Simulation summary

At the DFT (r2SCAN) level, YCrTeO6 in P-31c shows a bulk modulus of 162 GPa.
At the DFT (r2SCAN) level, perovskite WNaO3 shows a bulk modulus of 231 GPa.
According to DFT (r2SCAN), orthorhombic Cd2BaO3 in Pmmn has a bulk modulus of 101 GPa.
At the DFT (r2SCAN) level, orthorhombic Al3Co4Ge in Pmmm shows a bulk modulus of 186 GPa.
According to DFT (r2SCAN), triclinic TaHf15O32 in P1 has a bulk modulus of 217 GPa.
At the DFT (r2SCAN) level, Cu6ZnGa3 in P21/m shows a bulk modulus of 134 GPa.
At the DFT (r2SCAN) level, orthorhombic ZrBa2O3 in Immm shows a bulk modulus of 83 GPa.
According to DFT (r2SCAN), V2SnC MAX phase in P63/mmc (no spin) has a bulk modulus of 150 GPa.
At the r2SCAN+rVV10 level, orthorhombic HfGeSe3 in Pnma shows a bulk modulus of 26 GPa.
At the r2SCAN+rVV10 level, trigonal Au6TlRb3Se5 in P31m shows a bulk modulus of 17 GPa.
At the r2SCAN+rVV10 level, monoclinic VSn8Pb23Te32 in Cm shows a bulk modulus of 39 GPa.
At the r2SCAN+rVV10 level, orthorhombic HgPrCsTe3 in Cmcm shows a bulk modulus of 21 GPa.
At the DFT (r2SCAN) level, monoclinic Y3LaS6 in P21/m shows a bulk modulus of 75 GPa.
At the DFT (r2SCAN) level, tetragonal Lu4GeSe3 in I4/mmm shows a bulk modulus of 85 GPa.
According to r2SCAN+rVV10, orthorhombic MoHoB4 in Pbam has a bulk modulus of 229 GPa.
According to DFT (r2SCAN), Zn2OTe in I-42d has a bulk modulus of 84 GPa.
According to r2SCAN+rVV10, orthorhombic Sb2Se2S in Pnma has a bulk modulus of 31 GPa.
At the DFT (r2SCAN) level, orthorhombic Y4CN in Imma shows a bulk modulus of 79 GPa.
At the DFT (r2SCAN) level, cubic Rh4SrAs12 in Im-3 shows a bulk modulus of 119 GPa.
At the r2SCAN+U level, ZnV2O4 in I41/a shows a bulk modulus of 188 GPa.
According to r2SCAN+U, cubic Nb8InCo7Sr16O48 in Fm-3m has a bulk modulus of 183 GPa.
At the r2SCAN+rVV10 level, Ta5Ge3B in P63/mcm shows a bulk modulus of 223 GPa.
At the r2SCAN+rVV10 level, rhombohedral InZnPTe in R3m shows a bulk modulus of 61 GPa.
According to r2SCAN+rVV10, monoclinic ZrAg2F7 in C2/c has a bulk modulus of 89 GPa.
According to DFT (r2SCAN), Ni2PtB in Pnma has a bulk modulus of 252 GPa.
According to DFT (r2SCAN), orthorhombic Cd9Pd4Y11 in Cmmm has a bulk modulus of 67 GPa.
According to DFT (r2SCAN), tetragonal CuPt4Fe3 in P4/mmm has a bulk modulus of 216 GPa.
According to DFT (r2SCAN), rhombohedral Sc8MnGd7O16 in R-3m has a bulk modulus of 115 GPa.
At the r2SCAN+rVV10 level, trigonal Sn2Bi2Se5 in P-3m1 shows a bulk modulus of 39 GPa.
At the DFT (r2SCAN) level, rhombohedral SrNaBr3 in R-3 shows a bulk modulus of 19 GPa.
At the DFT (r2SCAN) level, BaSrMgSi2O7 in P21 shows a bulk modulus of 92 GPa.
According to DFT (r2SCAN), cubic AlCoSi in F-43m has a bulk modulus of 160 GPa.